Simulation summary

| compound | space group | system | method | VBM depth below vacuum [eV] |
|---|---|---|---|---|
| defect chalcopyrite CdIn2Se4 | I-4 | (100) surface | r2SCAN+rVV10 | 6.1 |